Calculated properties

[DFT-PBEsol] vanadium(II) selenide (VSe) (space group Cmcm, No. 63), vanadium-site copper, sublattice concentration 1/16 (remark: doubtful: the moment doesn't fit the electron count, so bands are partly filled on this k-mesh): net spin magnetic moment per cell = 2.582 μ_B, maximum local spin moment = 2.054 μ_B
[DFT-PBEsol] Ti3Mo2Si3 (space group Amm2): DOS within ~0.4 eV of EF = 0.759 states/eV per atom
[rMS-RPBEl] Sr6PtBi2 (space group P-62m), neutral Sr vacancy (11-fold site), 27-atom cell, from the pure elements (remark: doubtful: it includes the strain energy of another functional's geometry): E_f = 0.91 eV
[hybrid DFT (HSE06)] MgTe2 (space group Pnnm): calculated electronic band gap = 1.48 eV
[r²SCAN+D4] CdZn₂Te₃ (space group Imm2, No. 44), (010) face, film 13.2 angstroms in thickness: E_surf = 0.39 J m⁻²
[HISS+SOC] BiF3 (space group Cmcm), (001) surface, 10.9 Å film: IP = 9.86 eV
[HISS] Mg₂AgInSe₄ (space group Cm, No. 8), (010) face, film 10.6 angstroms in thickness: EA = 4.04 eV
[DFT (r2SCAN)] Rh (space group Fm-3m), Sc substituting for Rh, 1 in 27: unit cell dimension a = 3.813 Å, mean dopant–neighbour distance over the 12 closest atoms = 2.695 Å, lattice volume change on a per-atom basis = 1.082 %
[DFT (r2SCAN)] PdAuIn₄ (space group P4/mmm, No. 123), (101) face, film 3.7 angstroms in thickness (remark: doubtful): DOS within ~0.2 eV of EF = 0.493 states/eV per atom
[hybrid DFT (HSE06)] Cu2HgGeS2Se2 (space group Fmm2), In substituting for Hg, 1 in 4: calculated maximum bandgap in the neighbourhood of the Fermi energy = 0.609 eV, calculated ε(lowest unoccupied) − ε(highest occupied) = 0.000 eV
[DFT-PBEsol] copper(II) hexafluorozirconate (CuZrF₆) (space group C2/m, No. 12): calculated electronic band gap = 0.00 eV
[PET-OMat-S (machine-learned potential)] ordered Si₀.₂₅Ge₀.₇₅C (space group Cm, No. 8), neutral germanium-on-carbon antisite defect (site 2 of 4), 32-atom supercell, referenced to the pure elements: E_f = 3.59 eV
[DFT-PBEsol] orthorhombic calcium zirconium trioxide, zirconium-site potassium, sublattice concentration 1/8: net spin magnetic moment per cell = 3 μ_B, maximum local spin moment = 0.518 μ_B
[DFT (LDA)] ordered Hf₁.₅Zr₀.₅CN (space group R3m, No. 160), neutral hafnium monovacancy (site 3 of 3), 32-atom supercell, referenced to the pure elements (remark: doubtful: it includes the strain energy of another functional's geometry): E_f = 6.42 eV
[vdW-DF2] FeAg₃C₆N₆ (space group P-31m, No. 162), carbon-site phosphorus, sublattice concentration 1/12 (remark: doubtful: it includes the strain energy of another functional's geometry): ΔE_sub = -0.03 eV
[DFT (LDA)] indium orthoarsenate (InAsO₄) (space group I4₁/amd, No. 141), (110) face, film 9.7 angstroms in thickness: EA = 6.24 eV